{"formula": "CsUTiSe5", "sg": "Pmma", "xc": "r2SCAN+rVV10", "field gradient Vzz (Cs) [×10²¹ V/m²]": 2.05, "field gradient's asymmetry (Cs)": 0.33, "quadrupole coupling size (Cs) [MHz]": 0.170, "highest NQR line (Cs) [MHz]": 0.036, "field gradient Vzz (Ti) [×10²¹ V/m²]": -3.26, "field gradient's asymmetry (Ti)": 0.07}
{"formula": "Ba2CdBi2", "sg": "Cmc21", "xc": "r2SCAN+rVV10", "gap slope with pressure [meV/GPa]": 59.3, "theoretical gap slope with log volume [eV]": -1.69, "theoretical least direct gap slope with log volume [eV]": -1.69, "hydrostatic bulk modulus [GPa]": 28.5}
{"formula": "FrFe2S3", "sg": "Cmcm", "xc": "HSE06", "theoretical least direct gap [eV]": 2.48, "theoretical band gap with spin-orbit coupling [eV]": 2.47}
{"formula": "Y6Pt5Cu", "sg": "Immm", "xc": "r2SCAN", "nearest neighbours (Y–Pt) [Å]": 2.95, "nearest neighbours (Y–Cu) [Å]": 3.02}
{"formula": "BaPr2FeS5", "sg": "I4/mcm", "xc": "r2SCAN", "electron mass (in the ab plane) [m_e]": 11, "electron mass (along c) [m_e]": 2.2}
{"formula": "Rh2TiSb", "sg": "I4/mmm", "xc": "r2SCAN", "reflectance (450 nm) [%]": 52, "reflectance (550 nm) [%]": 52, "reflectance (633 nm) [%]": 53, "reflectance (650 nm) [%]": 53}
{"formula": "Sc2Ru3Zn", "sg": "R-3m", "xc": "r2SCAN", "nearest neighbours (Ru–Zn) [Å]": 2.56, "nearest neighbours (Sc–Ru) [Å]": 3.02}
{"formula": "CsErS2", "sg": "R-3m", "xc": "r2SCAN+rVV10", "shear modulus [GPa]": 30.4, "Young's modulus [GPa]": 75.7, "Poisson ratio": 0.25, "density [g/cm³]": 5.41, "hydrostatic bulk modulus [GPa]": 49.5, "universal anisotropy index": 0.63}
{"formula": "RbMg(NH)(NH2)", "sg": "Pnma", "xc": "r2SCAN+rVV10 shifted to the HSE06 gap", "refractive index at 589 nm (along a)": 1.73, "refractive index at 589 nm (along b)": 1.75, "refractive index at 589 nm (along c)": 1.79}
{"formula": "C12H6N4O2S", "sg": "P-1", "xc": "r2SCAN+rVV10", "theoretical band gap [eV]": 1.61}
{"formula": "K2Zr(IO3)6", "sg": "R-3", "xc": "r2SCAN", "elastic constant (C15) [GPa]": 8.5}
{"formula": "Sr2FeGaO5", "sg": "Cmc21", "xc": "r2SCAN+U", "electrons per atom (filled shells, Fe 3d)": 5.7, "band centre from the valence band top (filled shells, Fe 3d) [eV]": -5.36, "electrons per atom (filled shells, Ga 4s)": 0.5, "band centre from the valence band top (filled shells, Ga 4s) [eV]": -5.60, "electrons per atom (filled shells, Ga 4p)": 0.8, "band centre from the valence band top (filled shells, Ga 4p) [eV]": -3.54}
{"formula": "Na2Ca2(CO3)3", "sg": "Amm2", "xc": "r2SCAN", "mean Bader basin volume (Na) [Å³]": 8.2, "mean Bader basin volume (Ca) [Å³]": 11.4, "mean Bader basin volume (C) [Å³]": 3.3, "mean Bader basin volume (O) [Å³]": 15.1}
{"formula": "KSrMn2Br8", "sg": "P-3", "xc": "r2SCAN+U+rVV10", "energy of formation [eV per atom]": -1.43}
{"formula": "Hf2N2Te", "sg": "Immm", "xc": "r2SCAN", "shear modulus [GPa]": 58.8, "Young's modulus [GPa]": 152, "Poisson ratio": 0.29, "density [g/cm³]": 8.90, "hydrostatic bulk modulus [GPa]": 122, "universal anisotropy index": 2.1}
{"formula": "Mg5Au6In", "sg": "Immm", "xc": "r2SCAN", "electrons per atom (filled shells, Au 5d)": 9.8, "band centre from the Fermi level (filled shells, Au 5d) [eV]": -5.10, "electrons per atom (filled shells, In 5s)": 1.5, "band centre from the Fermi level (filled shells, In 5s) [eV]": -6.13, "electrons per atom (filled shells, In 5p)": 3.0, "band centre from the Fermi level (filled shells, In 5p) [eV]": -3.74}